DFT results

Ga-Zn-O in the amorphous phase (Ga:Zn at. ratio 5:1), 102 O atoms, sample 8, generated by quenching, no defect introduced | HSE06 on r2SCAN geometries (remark: such values missed their lab check; a learned potential made the glass) | avg. ¹⁷O QCC magnitude (C_Q, all sites): 4.99 MHz | average magnitude of C_Q(¹⁷O) for the 84 O atoms bonded to 3 metals: 5.39 MHz | average magnitude of C_Q(¹⁷O) for the 16 O atoms bonded to 4 metals: 2.90 MHz